DFT results

Calculations on a Br atom (in Br3Hf; bonded to Hf, and to Hf of the surface; Br-Hf 2.66 Å, Br-surface Hf 2.87 Å) of the adsorbed product of the step O-H* + HfBr4 → O-HfBr3* + HBr on hydroxylated m-HfO2(-111) slab with 2.3 singly coordinated and 2.3 bridge-bonded OH groups per nm² of surface (coverage 0.76 per nm²) with r2SCAN ΔSCF on r2SCAN+rVV10 geometries (remark: not checked against measurements; the product may have lower forms) yield a ΔEB(Br 3d5/2) relative to Hf-bonded Br in HfBr4 gas of -2.09 eV, an initial-state contribution to the Br 3d5/2 core-level shift relative to Br bonded to Hf in gas-phase HfBr4 of -0.95 eV and a final-state contribution to the Br 3d5/2 core-level shift relative to Br bonded to Hf in gas-phase HfBr4 of -1.14 eV.

Calculations on the reactant complex of the gas-phase abstraction RhCl3 + SiH3 → RhCl2 + SiH3Cl (doublet) with PW6B95-D3(BJ)//ωB97X-D3(BJ) (remark: not checked against measurements; a ground state's spin is unsure) yield an enthalpy minus the summed enthalpies of the isolated reactants, all at 298 K of -271.2 kJ/mol.

With r2SCAN+rVV10, we obtain for a free-standing (01-11) film of 6 cation layers cut from hexagonal (P-3m1) La2O3 (indexed on a 3.9 × 3.9 × 6.1 Å cell, 2×1 cell, with 3 HCl taken up on each face per 55 Å² cell) (remark: not checked against measurements; sensitive to the arrangement of H) an average bond length of H2O bonded to 2 cations on the surface with the higher vacuum level of 2.7 angstrom and an average net Bader charge of H2O with 2 cation neighbors at the higher-vacuum-level surface of -0.01 e.

With HSE06 (partly with r2SCAN force constants) + T-matrix and Boltzmann transport, we obtain for Si on Al's site in alpha-Al2O3 (R-3c) (charge -1, no free-carrier scattering, 1e20 defects/cm³) (remark: the same calculation in r2SCAN missed its lab check on dopants that give free carriers; the defect's scattering is probably a little low) an average phonon-defect scattering rate at 2 THz of 1.5 ns⁻¹, an average phonon-defect scattering rate at 3 THz of 9.8 ns⁻¹, an average phonon-defect scattering rate at 4 THz of 54 ns⁻¹, an average phonon-defect scattering rate at 6 THz of 240 ns⁻¹, an average phonon-defect scattering rate at 8 THz of 190 ns⁻¹ and an average phonon-defect scattering rate at 12 THz of 190 ns⁻¹.

Calculations on a neutral Se atom interacting with a neutral Re atom in vacuum (lowest electronic state found, the interaction energy over the bare nuclei's repulsion) with scalar-relativistic r2SCAN (remark: not checked against measurements; lacks spin-orbit coupling, which matters here) yield a ratio of the interatomic potential to the unscreened nuclear Coulomb repulsion at 1.6 Å of 0.000399, a ratio of the interatomic potential to the unscreened nuclear Coulomb repulsion at 1.8 Å of 3.41e-05, a ratio of the interatomic potential to the unscreened nuclear Coulomb repulsion at 2 Å of -0.000152 and a ratio of the interatomic potential to the unscreened nuclear Coulomb repulsion at 2.2 Å of -0.000228.

With one-shot HSE06 on r2SCAN+rVV10 orbitals and geometries, we obtain for a substrate-free HfO2 film 6 cation layers thick, cut parallel to the (101) plane of the tetragonal P42/nmc crystal (indexed on a 3.6 × 3.6 × 5.2 Å cell, bare, doped with 2 Y for Hf and 1 O vacancy per 45 Å² cell, dopants in the outermost cation layer) (remark: not checked against measurements; the doped film is only metastable) an energy of solution of cubic bixbyite Y2O3 with formation of monoclinic HfO2 of -0.895 eV per Y.

With RPBE//rev-vdW-DF2, we obtain for *Al(CH3)Cl → *Al(CH3) + *Cl on the Al/Ir-terminated IrAl(110) facet an ETS − EIS, with the adsorbed reactant as initial state of 0.26 eV.

Calculations on the reaction TaNCl* → TaN* + Cl* on N-terminated ε-TaN(10-11) with rev-vdW-DF2 (remark: this method puts whole depositions too far uphill) yield a reaction energy relative to isolated adsorbed species, without coadsorbate interactions of 0.15 eV.

With r2SCAN, we obtain for an O atom (bonded to 2 Ga and 1 Zn; to 3 Ga and 1 Zn without the defect; 1.68 Å from the defect) at an O vacancy holding two H (charge +2; as one H on metal and a hydroxyl; the missing O was bonded to 2 In, 1 Ga and 1 Zn; nearest metals Zn at 2.0 Å, Ga at 2.1 Å, In at 2.5 Å, In at 2.9 Å and Ga at 3.2 Å) in non-crystalline In–Ga–Zn oxide with [In]:[Ga]:[Zn] = 1:2:1 (remark: not checked against measurements; a learned potential made the glass; without the cell's charged background, about 0.2 eV higher per unit of positive charge; with the core hole its sign may differ) an initial-state O 1s core-level shift (CLS) from the mean O binding energy in the defect-free film of 0.43 eV and an initial-state ΔBE(O 1s) vs. the same atom without the defect of 0.40 eV.

With B2GP-PLYP-D3(BJ)//ωB97X-D3(BJ), we obtain for the gas-phase dissociative ionization e⁻ + Ru(acac)2 → Ru(acac) + acac⁺ (rearranged) + 2 e⁻ (acac: acetylacetonato) (remark: not checked against measurements; a ground state's spin is unsure) a minimum energy thermochemically required for the reaction at 0 K of 13.00 eV.

With RPBE, we obtain for diffusion of Ni-site Au via Ni vacancies in B31 nickel monosilicide (path: the lowest for long-range travel along one line) (remark: a rival form or path lies close; not checked against measurements) a minimum eigenvalue of ΔPij = Pij(saddle) − ⟨Pij(ground state)⟩, averaged over orientations, P being the elastic dipole tensor (positive for expansion) of 0.3 eV, a second-largest eigenvalue of the migration dipole tensor P_sad − ⟨Pgs⟩, ground state averaged over its orientations, positive sign for dilation of 3.4 eV and a highest principal value of the activation elastic dipole tensor (saddle point minus orientation-averaged ground state, positive for expansion) of 5.8 eV.

Calculations on an F atom (bonded to Xe, and to Si of the surface) of intact adsorbed XeF2 on dried a-SiO2 slab with a free OH coverage of 1.4 nm⁻² and strained Si exposed at the surface (coverage 0.69 per nm²) with PBEsol ΔSCF on r2SCAN+rVV10 geometries (remark: its lab check passed, but had no case like this; one small patch, and a learned potential made the glass; the surface is metastable, as it has a lower form; at best metastable, as a reacted form is lower; less sure, as electrons probably drifted into a level that the hole pulls down) yield a F 1s core-level binding energy (CLBE, from the surface's pre-adsorption vacuum level, aligned to one measured peak) of 692.76 eV.

Calculations on Si-substituted GaAs (F-43m, Ga-site dopant fraction 6.25%, dopant concentration 1.4×10²¹ cm⁻³) (periodic array of neutral dopants, at the undoped r2SCAN lattice, no spin-orbit coupling) with r2SCAN (remark: not checked against measurements) yield a ΔEV on doping (host-core aligned) of -0.113 eV, a fraction of spectral weight preserved at the valence band edge of 98 %, a Si character of the VBM of 0.7 %, a host-core-aligned shift of the conduction band minimum (CBM) with doping of -0.164 eV, a band-unfolding weight of the CBM state of 96 % and a Si character of the CBM of 4.3 %.

Calculations on a bilayer of α-In2Se3-type In2S3 (fourfold side down) in AbBcA AbBcA stacking (sites lettered from the bottom, anions in capitals) with rev-vdW-DF2 (remark: not checked against measurements; rough, as the gap is nearly or fully closed; a layer's own planes slip at some shifts, so it may keep its form only by symmetry; sensitive to the choice of valence shells) yield an energy relative to AbBcA BcCaB stacking of 95.06 meV per unit cell and a van der Waals gap (distance between facing atomic planes) of 3.686 angstrom.

With DD-RSH-CAM, we obtain for a Sn substitutional on Zr (Sn(Zr)) in zirconia (P42/nmc) (remark: this charge state isn't settled) a distance between Sn and its nearest neighbor O in the +2 charge state of 1.98 angstrom, a Δr(Sn) from the lattice site, q = +2 of 0.06 angstrom, a distance between Sn and its nearest neighbor O in the 0 charge state of 1.99 angstrom, a Δr(Sn) from the lattice site, q = 0 of 0.01 angstrom, a distance between Sn and its nearest neighbor O in the -2 charge state of 2.35 angstrom and a Δr(Sn) from the lattice site, q = -2 of 0.00 angstrom.

With r2SCAN+rVV10, we obtain for a 6-atom W cluster on monolayer MoS2 (lowest flat-lying form) a minimum intra-cluster W-W bond length of 2.26 angstrom, a nearest-neighbour distance to surface S of 2.37 angstrom, a net Bader charge of the cluster of 1.67 e, a Hirshfeld net spin population N↑ − N↓ of the cluster of 0.5 μB and an E_adh (vs. isolated cluster at its as-adsorbed geometry, positive if bound) of 6.36 eV.

With PBEsol, we obtain for tetragonal ZrO2:Ti (P42/nmc, Ti at 18.8% of cations) (stress-free, one quasi-random Zr26Ti6O64 cell) (remark: not checked against measurements; the tetragonal cell is distorted, and is tetragonal only on average) a shortest lattice parameter of the pseudocubic cell of 5.033 angstrom, an intermediate pseudo-cubic cell parameter of 5.033 angstrom and a longest pseudocubic lattice parameter of 5.219 angstrom.

Calculations on the dissociation of SiHFClBr into SiHClBr and F in the gas phase with r2SCAN-D4//ωB97X-D3(BJ) (remark: not checked against measurements) yield a bond strength (BDE, 0 K) of 6.40 eV.

Calculations on an O atom (bonded to 1 In and 3 Zn; 3.58 Å from the defect) at interstitial H (charge +1; as a hydroxyl; nearest metals Zn at 2.5 Å, Zn at 2.5 Å, Zn at 2.6 Å, Zn at 2.6 Å and Zn at 2.6 Å) in amorphous oxide of In and Zn in the atomic ratio 1:3 with r2SCAN (remark: not checked against measurements; a learned potential made the glass; includes a lasting rearrangement of the glass; without the cell's charged background, about 0.2 eV higher per unit of positive charge; with the core hole its sign may differ) yield an initial-state O 1s core-level shift (CLS) from the mean O binding energy in the defect-free film of 0.21 eV and an initial-state ΔBE(O 1s) vs. the same atom without the defect of -0.23 eV.

Calculations on interstitial O in amorphous In-Zn-O with an In/Zn atomic ratio of 5/1 (at a site where it rests at charge 0 as a peroxide ion, with O bonded to In at 2.11 Å, In at 2.17 Å, and O bonded to In at 2.12 Å, In at 2.16 Å, Fermi level at the conduction band minimum, against ½O2) with r2SCAN (remark: a learned potential made the glass; not checked against measurements, and a related check on crystals missed; one site in one model; includes a lasting rearrangement of the glass) yield a formation energy in charge state -2 of -0.04 eV.

Calculations on N,N-dimethylaniline adsorbed on clean TiN(100) (1.16 nm² cell) with transition-state theory on r2SCAN+rVV10 (remark: not checked against measurements) yield an Arrhenius parameter Ea of molecular desorption at 250 °C of 1.34 eV, a log10(A_des / s⁻¹) for molecular desorption at 250 °C of 18.6, a log10 of the molecular desorption rate constant in s⁻¹ at 150 °C of 2.5, a log10 of the molecular desorption rate constant in s⁻¹ at 250 °C of 5.6, a log10 of the molecular desorption rate constant in s⁻¹ at 350 °C of 7.7 and a log10 of the molecular desorption rate constant in s⁻¹ at 450 °C of 9.1.

Calculations on Ca/Ti co-substituted wurtzite AlN with cation-site fractions of 8.33% Ca and 8.33% Ti (stress-free, one quasi-random Al40Ca4Ti4N48 cell, single domain) with r2SCAN+rVV10 (remark: not checked against measurements) yield an elastic constant C11 of 338 GPa, an elastic constant C12 of 141 GPa, an elastic constant C13 of 118 GPa, an elastic constant C33 of 298 GPa and an elastic constant C44 of 103 GPa.

With transition-state theory with Eckart tunneling on r2SCAN-D4//ωB97X-D3(BJ), we obtain for the gas-phase ligand exchange TaCl5 + Si2H6 → TaHCl4 + SiH3SiH2Cl (remark: not checked against measurements) a log₁₀[k∞(100 °C)/(cm³ molec⁻¹ s⁻¹)] of -25.5, a log₁₀[k∞(200 °C)/(cm³ molec⁻¹ s⁻¹)] of -23.1, a log₁₀[k∞(300 °C)/(cm³ molec⁻¹ s⁻¹)] of -21.5 and a log₁₀[k∞(400 °C)/(cm³ molec⁻¹ s⁻¹)] of -20.4.

With B3LYP-D4/C-PCM, we obtain for the first transition state in the aqueous cleavage of the Si-N bond of Si(NHSiH3)2F-NHSiH3 (a cluster model of silicon nitride) by HF with H3O⁺ (3 further explicit waters, etchant at 1 mol/L, its parts already together, associative path; at this point: Si-F forms) a d(Si–N) for the bond to the leaving group of 1.827 angstrom, an imaginary frequency (absolute value) of 89 cm-1, a silicon–fluorine separation along the forming bond of 2.580 angstrom and an entering group–reaction centre–leaving group angle of 72 degrees.